Computed values

r2SCAN predicts that a Zn atom (bonded to 4 O; 2.19 Å from the defect) at an O vacancy holding two H (charge +2; as one H on metal and a hydroxyl; the missing O was bonded to 2 In and 2 Zn; nearest metals Zn at 2.2 Å, In at 2.2 Å, Zn at 2.3 Å, In at 2.6 Å and In at 2.9 Å) in a-In-Zn-O (cation ratio In:Zn = 2:1) (remark: such values missed their lab check; a learned potential made the glass; includes a lasting rearrangement of the glass) has a ⁶⁷Zn quadrupole coupling C_Q (eQV_zz/h) of 22.3 MHz and an EFG tensor asymmetry of 0.89.
r2SCAN predicts that a Zn atom (bonded to 4 O at 1.98 to 2.05 Å) (the lower in coupling of 2 such) in amorphous In-Zn oxide (In:Zn = 1:3) (defect-free, quenched sample 7) (remark: such values missed their lab check; a learned potential made the glass) has a ⁶⁷Zn quadrupole coupling C_Q (eQV_zz/h) of 21.5 MHz and an EFG tensor asymmetry of 0.53.
r2SCAN predicts that a Zn atom (bonded to 5 O; to 4 O without the defect; 2.71 Å from the defect) at interstitial H (charge +1; as a hydroxyl; nearest metals In at 2.4 Å, Zn at 2.4 Å, Zn at 2.5 Å, Zn at 2.6 Å and Zn at 2.7 Å) in amorphous indium gallium zinc oxide with an atomic ratio of In:Ga:Zn = 2:1:3 (remark: such values missed their lab check; a learned potential made the glass) has a ⁶⁷Zn quadrupole coupling C_Q (eQV_zz/h) of -25.4 MHz and an EFG tensor asymmetry of 0.70.
LAK on r2SCAN geometries predicts that a Zn atom (bonded to 4 O; 3.10 Å from the defect) at an O vacancy with one H 2.3 Å away (charge -1; as H on metal; the missing O was bonded to 2 Ga and 1 Zn; the metals nearest to the vacant site are Ga at 1.6 Å, Ga at 1.8 Å, Zn at 2.5 Å, Zn at 2.9 Å and Zn at 3.3 Å) in a-Ga-Zn-O (cation ratio Ga:Zn = 1:5) (remark: such values missed their lab check; a learned potential made the glass; metals trap two of the electrons, and in HSE06 such forms are almost never as stable as charge +1) has a ⁶⁷Zn quadrupole coupling C_Q (eQV_zz/h) of -8.0 MHz.
r2SCAN predicts that a Zn atom (bonded to 5 O and 1 H; to 6 O without the defect; 2.17 Å from the defect) at interstitial H (charge -1; as H on metal; nearest metals Ga at 1.5 Å, Zn at 2.2 Å, Ga at 2.7 Å, Ga at 3.0 Å and Ga at 3.3 Å) in a-Ga-Zn-O (cation ratio Ga:Zn = 5:1) (remark: such values missed their lab check; a learned potential made the glass; usually not the lowest form at this charge; includes a lasting rearrangement of the glass; the sign means little, as η is near 1) has a ⁶⁷Zn quadrupole coupling C_Q (eQV_zz/h) of -13.2 MHz and an EFG tensor asymmetry of 0.90.
HSE06 on r2SCAN geometries predicts that a Zn atom (bonded to 4 O; 3.06 Å from the defect) at interstitial H (charge -1; as a hydroxyl; nearest metals Zn at 2.7 Å, In at 2.7 Å, Zn at 2.8 Å, Zn at 3.1 Å and Zn at 3.1 Å) in a-In-Zn-O (cation ratio In:Zn = 1:2) (remark: such values missed their lab check; a learned potential made the glass; it may ionize in a larger cell; metals trap two of the electrons, and in HSE06 such forms are almost never as stable as charge +1; includes a lasting rearrangement of the glass) has a ⁶⁷Zn quadrupole coupling C_Q (eQV_zz/h) of 21.0 MHz.
HSE06 on r2SCAN geometries predicts that a Zn atom (bonded to 4 O at 1.94 to 2.12 Å) in amorphous indium gallium zinc oxide with an atomic ratio of In:Ga:Zn = 5:1:6 (quenched structure 6, no defects) (remark: such values missed their lab check; a learned potential made the glass) has a ⁶⁷Zn quadrupole coupling C_Q (eQV_zz/h) of 19.4 MHz.
HSE06 on r2SCAN geometries predicts that a Zn atom (bonded to 3 O and 1 H; to 4 O without the defect; 1.74 Å from the defect) at an O vacancy holding one H (charge -1; as H on metal; the missing O was bonded to 1 In and 3 Zn; nearest metals Zn at 1.7 Å, Zn at 1.9 Å, Zn at 2.0 Å, In at 2.4 Å and Zn at 3.6 Å) in amorphous indium gallium zinc oxide with an atomic ratio of In:Ga:Zn = 1:1:4 (remark: such values missed their lab check; a learned potential made the glass; it may ionize in a larger cell; metals trap two of the electrons, and in HSE06 such forms are almost never as stable as charge +1; includes a lasting rearrangement of the glass) has a ⁶⁷Zn quadrupole coupling C_Q (eQV_zz/h) of -25.0 MHz.
r2SCAN predicts that a Zn atom (bonded to 4 O; 3.51 Å from the defect) at interstitial H (charge +1; as a hydroxyl; nearest metals Zn at 2.2 Å, Zn at 2.4 Å, Zn at 2.4 Å, Zn at 2.7 Å and In at 2.7 Å) in amorphous In-Zn oxide (In:Zn = 1:5) (remark: such values missed their lab check; a learned potential made the glass; includes a lasting rearrangement of the glass) has a ⁶⁷Zn quadrupole coupling C_Q (eQV_zz/h) of 11.9 MHz and an EFG tensor asymmetry of 0.69.
HSE06 on r2SCAN geometries gives a Zn atom (bonded to 5 O; 3.29 Å from the defect) at an O vacancy holding one H (charge +1; as H on metal; the missing O was bonded to 2 In and 2 Zn; nearest metals Zn at 1.9 Å, Zn at 2.0 Å, In at 2.2 Å, In at 2.4 Å and Ga at 3.3 Å) in amorphous In-Ga-Zn oxide (In:Ga:Zn = 5:1:3) (remark: such values missed their lab check; a learned potential made the glass) a ⁶⁷Zn quadrupole coupling C_Q (eQV_zz/h) of -18.0 MHz.
LAK on r2SCAN geometries predicts that a Zn atom (bonded to 5 O; to 4 O without the defect; 3.12 Å from the defect) at an O vacancy with one H 4.6 Å away (charge -1; as H on metal; the missing O was bonded to 3 In and 1 Zn; the metals nearest to the vacant site are In at 1.7 Å, In at 2.3 Å, In at 2.5 Å, In at 2.5 Å and Zn at 3.5 Å) in a-In-Zn-O (cation ratio In:Zn = 1:1) (remark: such values missed their lab check; a learned potential made the glass; it may ionize in a larger cell; metals trap two of the electrons, and in HSE06 such forms are almost never as stable as charge +1) has a ⁶⁷Zn quadrupole coupling C_Q (eQV_zz/h) of -18.8 MHz.
r2SCAN gives a Zn atom (bonded to 4 O; 2.60 Å from the defect) at interstitial H (charge -1; as a hydroxyl; nearest metals Zn at 2.4 Å, Zn at 2.5 Å, Zn at 2.6 Å, Zn at 2.6 Å and Ga at 3.2 Å) in amorphous Ga-Zn oxide (Ga:Zn = 1:2) (remark: such values missed their lab check; a learned potential made the glass; metals trap two of the electrons, and in HSE06 such forms are almost never as stable as charge +1; includes a lasting rearrangement of the glass) a ⁶⁷Zn quadrupole coupling C_Q (eQV_zz/h) of 38.8 MHz and an EFG tensor asymmetry of 0.21.
LAK on r2SCAN geometries predicts that a Zn atom (bonded to 5 O; 3.43 Å from the defect) at an O vacancy (charge +2; the missing O was bonded to 2 Ga and 1 Zn; nearest metals Ga at 1.9 Å, Zn at 2.6 Å, Ga at 2.6 Å, Ga at 3.3 Å and Zn at 3.4 Å) in amorphous indium gallium zinc oxide with an atomic ratio of In:Ga:Zn = 1:3:2 (remark: such values missed their lab check; a learned potential made the glass) has a ⁶⁷Zn quadrupole coupling C_Q (eQV_zz/h) of -33.8 MHz.
r2SCAN predicts that a Zn atom (bonded to 4 O; 2.64 Å from the defect) at an O vacancy with one H 2.2 Å away (charge -1; as H on metal; the missing O was bonded to 2 Ga and 2 Zn; the metals nearest to the vacant site are Ga at 1.4 Å, Ga at 1.6 Å, Zn at 2.1 Å, Zn at 2.6 Å and Zn at 2.7 Å) in a-Ga-Zn-O (cation ratio Ga:Zn = 1:1) (remark: such values missed their lab check; a learned potential made the glass; metals trap two of the electrons) has a ⁶⁷Zn quadrupole coupling C_Q (eQV_zz/h) of 36.3 MHz and an EFG tensor asymmetry of 0.50.
r2SCAN predicts that a Zn atom (bonded to 4 O; 3.86 Å from the defect) at interstitial H (charge -1; as H on metal; nearest metals Ga at 1.7 Å, Zn at 2.2 Å, In at 2.2 Å, Zn at 2.8 Å and In at 3.1 Å) in amorphous indium gallium zinc oxide with an atomic ratio of In:Ga:Zn = 1:1:2 (remark: such values missed their lab check; a learned potential made the glass; usually not the lowest form at this charge) has a ⁶⁷Zn quadrupole coupling C_Q (eQV_zz/h) of 25.9 MHz and an EFG tensor asymmetry of 0.40.
r2SCAN predicts that a Zn atom (bonded to 4 O; 3.64 Å from the defect) at an O vacancy with one H 2.8 Å away (charge -1; as H on metal; the missing O was bonded to 3 In; the metals nearest to the vacant site are In at 1.6 Å, In at 1.8 Å, In at 2.3 Å, In at 3.2 Å and Ga at 3.6 Å) in amorphous indium gallium zinc oxide with an atomic ratio of In:Ga:Zn = 3:1:1 (remark: such values missed their lab check; a learned potential made the glass; it may ionize in a larger cell; metals trap two of the electrons, and in HSE06 such forms are almost never as stable as charge +1) has a ⁶⁷Zn quadrupole coupling C_Q (eQV_zz/h) of 24.2 MHz and an EFG tensor asymmetry of 0.65.